Computed values

linear response in r²SCAN predicts that Ba2Pd (space group R-3m) has an EPC constant λ calculated with r2SCAN of 0.14. r2SCAN meta-GGA gives Mo9Al2Si (space group P42/mmc) a cell volume per atom of 15 Å^3/atom. time-dependent r²SCAN gives NiCu5Al6 (space group P-3m1) a TDDFT principal electron energy-loss peak position of 18.1 eV. r2SCAN meta-GGA predicts that monoclinic LaTaO₄ (space group P2₁/c, #14) has a theoretical energy gap of 4.0 eV. r²SCAN+rVV10 predicts that ZrTi₂O₆ (space group P3̄1m, #162) has a cell volume per atom of 11 Å^3/atom. r²SCAN+rVV10 gives KGeBr₃ (space group R3c, #161) a lowest optical phonon frequency at Γ of 34 cm^-1, a frequency of the highest optical mode at the Γ point (LO–TO splitting included) of 214 cm^-1 and a mean polar phonon frequency of 69 cm^-1. HSE06 hybrid DFT predicts that LiCdBSe₃ (space group P2₁, #4) has a theoretical energy gap of 2.9 eV. PBEsol, from the optical spectrum predicts that Heusler MgPd₂In (wavelength: 633, thickness: 10) has an intraband plasma energy ħω_p of 7.83 eV. r2SCAN meta-GGA gives BiGeSbO₆ (space group P312, #149) an electronic part of the relative permittivity (εel) of 4.63, a lowest optic-mode frequency ω_opt,min of 101 cm^-1 and a frequency of the highest optical mode at the Γ point (LO–TO splitting included) of 709 cm^-1. r2SCAN meta-GGA predicts that C15 LaRu₂ (remark: the magnetic order is undecided) has a largest local moment of 0.21 Bohr magnetons, a μ_0M_s of 0.07 T, an absolute value of the spin polarization at EF of 48 % and a ferromagnetic stabilization energy relative to the lowest competing magnetic order of 3 meV per magnetic atom. DFT (PBEsol) predicts that Li₃PrBi₂ (space group P3̄m1, #164) has a mean linear thermal expansion coefficient at room temperature (full QHA, PBEsol) of 23.3 ppm/K, a PBEsol thermal expansion mode cancellation ratio −α_neg/α_pos at room temperature of 0.0 % and an adiabatic temperature rise per unit pressure at room temperature (PBEsol) of 11.4 K/GPa. r²SCAN, of the electrons alone, at long wavelengths gives RaSbO₃ (space group Fm3̄m, #225) a n of 2.462 and a n_max − n_min of 0.000. r²SCAN+rVV10 predicts that CsInSi₂S₆ (space group I4/mcm, #140) has a cell volume per atom of 31 Å^3/atom. r2SCAN meta-GGA gives NiCr₂Se₂S₂ (space group C2/m, #12) an electron DOS mass of 1.29 m₀, a minimum directional electron effective mass of 0.96 m₀, a maximum directional electron effective mass of 2.47 m₀, a splitting between the lowest and next conduction bands at the conduction band minimum of 0.38 eV, a valence-band DOS effective mass of 0.97 m₀ and a lowest hole effective mass in any crystal direction of 0.61 m₀. r2SCAN meta-GGA predicts that RhCuH2 (space group P-6m2) has a magnetization M of 0.0 μB/atom. r2SCAN meta-GGA gives Sr2GaSn (space group Pmc21) a heat of formation of -0.7 eV per atom. r2SCAN meta-GGA predicts that PaHfTc2 (space group Fm-3m) has a heat of formation of -0.4 eV per atom. r2SCAN meta-GGA gives CaLa₄Ti₄O₁₅ (space group P3̄c1, #165) (remark: without LO-TO splitting) a highest-frequency Γ mode without LO–TO splitting of 780 cm^-1. r2SCAN meta-GGA gives WAl₂ (space group I4/mmm, #139) a magnetization M of 0.0 μB/atom. r2SCAN meta-GGA gives LiBaPb₃ (space group I4mm, #107) a ρ_calc of 8.17 g cm⁻³, an energy above the lowest-energy combination of other phases of 21 meV atom⁻¹, an E_coh of 2.91 eV per atom and an electronic DOS g(EF) of 0.32 per eV per atom. r2SCAN meta-GGA gives SrPt₃P (space group I4mm, #107) a heat of formation of -0.9 eV per atom. DFT (PBEsol) predicts that Na₂Pb₅Sn (space group P4/mmm, #123) has a logarithmically averaged phonon energy ħω_log of 6.2 meV, a λL (clean limit) of 39 nm, a clean-limit coherence length of 128 nm, a superconducting gap anisotropy on the Fermi surface of 31 % and a twice the first moment of the Eliashberg function α²F(ω) of 53 meV². DFT (PBEsol) predicts that PrRhTl₄Pb (space group P4/mmm, #123) has a mean linear thermal expansion coefficient at room temperature (full QHA, PBEsol) of 19.3 ppm/K and a degree of cancellation of the positive part of the thermal expansion by negative-γ phonon modes at room temperature with the PBEsol functional of 0.0 %. HSE06 hybrid DFT predicts that ZnBe4Se5 (space group R3m) has a theoretical energy gap of 3.4 eV. Measurements on LaAlO3 (perovskite) find a band gap of 5.6 eV (d-state bandgap). r2SCAN meta-GGA gives cubic LaAlO₃ (space group Pm3̄m, #221) a theoretical energy gap of 4.0 eV. r2SCAN meta-GGA gives CaNiPN (space group P4/nmm, #129) an intrinsic resistivity at 300 K of 29 μΩ-cm. HSE06 hybrid DFT predicts that KInS₂ (space group R3̄m, #166) has a theoretical minimum direct band gap of 3.11 eV. r2SCAN meta-GGA gives RbLu₂F₇ (space group Cmmm, #65) a ρ_calc of 5.77 g cm⁻³, an energy above the lowest-energy combination of other phases of 13 meV atom⁻¹ and an E_coh of 5.69 eV per atom. r²SCAN+rVV10 with independent particles and r²SCAN+rVV10's gap, where absorption reaches 1 per μm gives Sn2Sb2Te5 (space group R-3m) (remark: by direct transitions alone, 0.11 eV above the indirect gap) an E(α = 1 μm⁻¹) of 0.50 eV. r²SCAN+rVV10 gives Hf(CN2)2 (space group Pnnm) a lowest optical phonon frequency at Γ of 35 cm^-1 and a frequency of the highest optical mode at the Γ point (LO–TO splitting included) of 2317 cm^-1. r²SCAN+rVV10 predicts that BaPd₂P₂ (space group I4/mmm, #139) has a heat of formation of -0.8 eV per atom. DFT (PBEsol) gives HgTaS₂ (space group P6₃/mmc, #194) a heat of formation of -0.8 eV per atom.